DFT results

Zr₃Mn₂Ni₄ (P1̄, triclinic) by DFT-r2SCAN => formation energy -0.34 eV per atom
HfRu₆Al₅ (Immm, orthorhombic) by DFT-r2SCAN => formation energy -0.74 eV per atom
Ti₅MnRu₆ (Immm, orthorhombic) by DFT-r2SCAN => states at the Fermi level per eV per atom of its element (Ti 3d) 0.37, states at the Fermi level per eV per atom of its element (Mn 3d) 0.68, states at the Fermi level per eV per atom of its element (Ru 4d) 0.42
La6Cu2Al (Immm) by DFT-r2SCAN => mean Bader charge (La) 0.76 e, mean Bader charge (Cu) -1.39 e, mean Bader charge (Al) -1.75 e
CsLiSi2O5 (P21) by DFT-r2SCAN => electron mass (at 8° from the normal to the ab plane) 0.46 m_e, electron mass (along b) 0.47 m_e, electron mass (at 8° from a) 0.50 m_e
BaPd₂Ag₃ (P6/mmm, hexagonal) by DFT-r2SCAN => plasma frequency 4.87 eV, rms Fermi velocity 8.07 ×10⁵ m/s, resistivity times mean free path 17.2 ×10⁻¹⁶ Ω m², lowest plasma frequency 4.65 eV, highest plasma frequency 5.29 eV, resistivity times mean free path along best axis 15.4 ×10⁻¹⁶ Ω m²
Co3SnN (Fd-3m) by DFT-r2SCAN => mean Bader charge (Co) 0.32 e, mean Bader charge (Sn) 0.33 e, mean Bader charge (N) -1.30 e
HgPoI (C2/m, monoclinic) by r²SCAN+rVV10 => nearest neighbours (Hg–I) 2.87 Å, nearest neighbours (Hg–Po) 2.87 Å
MgSn2 (R-3m) by DFT-r2SCAN => interband ε2 (3 eV) 14, interband ε2 (5 eV) 4.2
CaAl₃AmO₇ (P2₁, monoclinic) by r²SCAN shifted to the HSE06 gap => refractive index at long wavelengths 1.71, electronic permittivity 2.91, refractive index at 589 nm 1.73, birefringence at long wavelengths 0.023, birefringence at 589 nm 0.033, Abbe number 47
SrPtAsO6 (P312) by DFT-r2SCAN => unscreened plasma energy of free electrons 0.57 eV, least unscreened plasma energy over polarisations 0.40 eV, lowest plasmon 1.00 eV, width of clear window above plasmon 0.00 eV, sunlight absorbed by an opaque piece 85 %, daylight through a 10 nm film 90 %
Sn₂Ge₂O₇ (P1̄, triclinic) by r²SCAN shifted to the HSE06 gap => refractive index at long wavelengths 1.97, electronic permittivity 3.90, refractive index at 589 nm 2.04, birefringence at long wavelengths 0.051, birefringence at 589 nm 0.062, Abbe number 18